DFT results

| crystal | space group | case | functional | remark | surface energy [J/m²] |
|---|---|---|---|---|---|
| rhombohedral Ni4PdPt2 | R3m, #160 | (11-20)-oriented surface, 5.3-Å-thick slab | r²SCAN+rVV10 | doubtful: it includes the strain energy of another functional's geometry | 2.40 |
| hexagonal Mn3Ge | P63/mmc, #194 | (10-11)-oriented surface, 9.0-Å-thick slab | DFT (PBEsol) | doubtful | 2.46 |
| BaIrNiCu | R3m | (11-20) surface, 6.3 Å film | r2SCAN meta-GGA | doubtful: it includes the strain energy of another functional's geometry | 1.43 |
| RuNbO4 | P-421m | (100) surface, 7.2 Å film | DFT (PBEsol) | - | 1.56 |
| hexagonal AlPtTh | P-62m, #189 | (10-10)-oriented surface, 6.2-Å-thick slab | r2SCAN meta-GGA | - | 1.60 |
| rhombohedral NbAlC2 | R-3m, #166 | (11-20)-oriented surface, 7.8-Å-thick slab | r2SCAN meta-GGA | - | 2.95 |
| Ruddlesden-Popper ZrBa2O4 | - | (100)-oriented surface, 10.4-Å-thick slab | rigid-ion Morse (force field) | - | 1.20 |
| orthorhombic AlAu2Ba6 | Fmmm, #69 | (100)-oriented surface, 8.5-Å-thick slab | DFT (PBEsol) | - | 0.44 |
| tetragonal Cu2LaP2 | I4/mmm, #139 | (101)-oriented surface, 11.0-Å-thick slab | DFT-LDA | doubtful: it includes the strain energy of another functional's geometry | 1.27 |
| tetragonal AlIn2N3 | I-4m2, #119 | (100)-oriented surface, 5.1-Å-thick slab | PET-MAD-S 1.6 (machine-learned potential) | - | 1.79 |
| orthorhombic Rh6ZrSc5 | Cmmm, #65 | (010)-oriented surface, 13.5-Å-thick slab | r²SCAN+rVV10 | - | 1.92 |
| tetragonal Ag2SrSbAs | P4/nmm, #129 | (100)-oriented surface, 6.9-Å-thick slab | PET-MAD-S 1.6 (machine-learned potential) | - | 0.62 |
| orthorhombic Hg2MgS3 | Imm2, #44 | (010)-oriented surface, 12.3-Å-thick slab | r2SCAN meta-GGA | - | 0.27 |
| orthorhombic Zn2Hg3Te5 | Imm2, #44 | (100)-oriented surface, 6.7-Å-thick slab | HSE06 hybrid DFT | - | 0.20 |
| Ti2TaNb3 | P-1 | (010) surface, 10.7 Å film | r2SCAN meta-GGA | - | 2.36 |
| tetragonal Cu2PdTi2 | P4/nmm, #129 | (110)-oriented surface, 9.0-Å-thick slab | PET-MAD-S 1.6 (machine-learned potential) | - | 1.87 |
| TiHfNbC3 | I4mm | (110) surface, 8.9 Å film | PET-OMAD-S (machine-learned potential) | - | 1.76 |
| orthorhombic Zn2AgLa | Pnma, #62 | (001)-oriented surface, 10.2-Å-thick slab | DFT (PBEsol) | - | 0.99 |
| Mg2Cd3Se2Te3 | Imm2 | (100) surface, 4.5 Å film | HISS | doubtful: it includes the strain energy of another functional's geometry | 0.28 |
| orthorhombic VNbSi | Pnma, #62 | (001)-oriented surface, 3.9-Å-thick slab | HSEsol | doubtful: it includes the strain energy of another functional's geometry | 3.22 |
| ZrSi2 | Cmcm | (100) surface, 3.7 Å film | SCAN+rVV10 | doubtful: it includes the strain energy of another functional's geometry | 2.19 |
| monoclinic AlAu3Pd | C2/m, #12 | (001)-oriented surface, 18.4-Å-thick slab | SevenNet-0 (machine-learned potential) | - | 0.98 |
| trigonal SnTi2O6 | P-31m, #162 | (10-11)-oriented surface, 12.4-Å-thick slab | r2SCAN meta-GGA | - | 0.95 |
| Sr2PbGe2 | Cmmm | (100) surface, 8.1 Å film | rev-vdW-DF2 | doubtful: it includes the strain energy of another functional's geometry | 0.81 |
| rhombohedral CuAg3Co3 | R3m, #160 | (11-20)-oriented surface, 6.7-Å-thick slab | PET-OMat-S (machine-learned potential) | - | 1.16 |
| cubic BiPtS | P213, #198 | (001)-oriented surface, 12.6-Å-thick slab | PET-MAD-S 1.6 (machine-learned potential) | - | 0.48 |
| Zr2MoAu | P4/mmm | (110) surface, 9.6 Å film | LDA (VWN) | doubtful: it includes the strain energy of another functional's geometry | 1.99 |
| trigonal Ag3MgCa2 | P-3m1, #164 | (10-10)-oriented surface, 4.3-Å-thick slab | r2SCAN meta-GGA | - | 0.77 |
| Cs2VOF5 | I4mm | (100) surface, 9.3 Å film | r2SCAN meta-GGA | - | 0.16 |
| orthorhombic Ti3S | Cmcm, #63 | (110)-oriented surface, 9.4-Å-thick slab | WC | doubtful: it includes the strain energy of another functional's geometry | 2.40 |
| rhombohedral PdSrF6 | R-3m, #166 | (11-20)-oriented surface, 14.5-Å-thick slab | DFT (PBEsol) | - | 0.17 |
| orthorhombic PtMo | Pmma, #51 | (110)-oriented surface, 8.1-Å-thick slab | HSE06 hybrid DFT | doubtful: it includes the strain energy of another functional's geometry | 3.03 |